{"compound": "chalcopyrite MgSiN2", "method": "PBE", "lowest zone-center optical phonon frequency (negative if imaginary) [1/cm]": 288.3}
{"compound": "CuAu-type BiLi", "method": "r²SCAN", "remark": "doubtful", "lowest zone-center optical phonon frequency (negative if imaginary) [1/cm]": 161.7}
{"compound": "PtS", "space_group": "P4_2/mmc", "system": "+1% (100) biaxial strain", "method": "PBEsol", "lowest zone-center optical phonon frequency (negative if imaginary) [1/cm]": 105.7}
{"compound": "HfSnS2Se2", "space_group": "P3m1", "method": "PBE+D3(BJ)", "lowest zone-center optical phonon frequency (negative if imaginary) [1/cm]": 21.10}
{"compound": "Cu3Au-type Ir3Ta", "system": "+0.75% (001) biaxial strain", "method": "CHGNet 0.3.0 (machine-learned potential)", "lowest zone-center optical phonon frequency (negative if imaginary) [1/cm]": 19.97}
{"compound": "NbTaRb2O6", "space_group": "Fm-3m", "system": "fixed K2TaNbO6 cell", "method": "PBE", "lowest zone-center optical phonon frequency (negative if imaginary) [1/cm]": -154.8}
{"compound": "W3Mo5N8", "space_group": "Cm", "method": "PET-MAD-S 1.6 (machine-learned potential)", "lowest zone-center optical phonon frequency (negative if imaginary) [1/cm]": -127.4}
{"compound": "VS2", "space_group": "P-3m1", "method": "LDA", "lowest zone-center optical phonon frequency (negative if imaginary) [1/cm]": 260.5}
{"compound": "TiZrN2", "space_group": "P4/mmm", "system": "+1% strain applied along the [001] axis", "method": "PBEsol", "lowest zone-center optical phonon frequency (negative if imaginary) [1/cm]": 223.6}
{"compound": "SnSrSe3", "space_group": "P6_3/mmc", "method": "PBE+D3(BJ)", "lowest zone-center optical phonon frequency (negative if imaginary) [1/cm]": -77.56}
{"compound": "PtO2", "system": "sheet", "method": "PBEsol", "lowest zone-center optical phonon frequency (negative if imaginary) [1/cm]": 497.2}
{"compound": "Al2GaInN4", "space_group": "P-42m", "method": "PBEsol", "lowest zone-center optical phonon frequency (negative if imaginary) [1/cm]": 152.9, "one-third of the trace of the high-frequency dielectric tensor": 5.691, "directionally averaged long-wavelength refractive index": 2.386}
{"compound": "GeO", "system": "sheet, on the lattice of NiO", "method": "PBEsol", "remark": "doubtful", "lowest zone-center optical phonon frequency (negative if imaginary) [1/cm]": -106.7}
{"compound": "TiS2", "system": "2D form, fixed TiSe2 cell", "method": "PET-MAD-S 1.6 (machine-learned potential)", "lowest zone-center optical phonon frequency (negative if imaginary) [1/cm]": 64.83}
{"compound": "SnCuO3", "space_group": "R-3", "method": "SevenNet-0 (machine-learned potential)", "lowest zone-center optical phonon frequency (negative if imaginary) [1/cm]": 76.11}
{"compound": "SnGe2Te3", "space_group": "I4/mmm", "method": "SevenNet-0 (machine-learned potential)", "lowest zone-center optical phonon frequency (negative if imaginary) [1/cm]": -82.06}